At the ωB97M-V/SMD//B3LYP-D4 with no outer waters level, the aqueous [Ca(NO3)(H2O)6]⁺ ion (distorted dodecahedral, singlet, ligand bound by 2 O; ligand, in any protonation state: nitrate) shows a lowest Wiberg bond order from Ca to the ligand's O of 0.05, a highest Wiberg bond order from Ca to the ligand's O of 0.06, a minimum Ca–water Wiberg bond order of 0.05 and a largest Ca–O(water) Wiberg bond index of 0.06.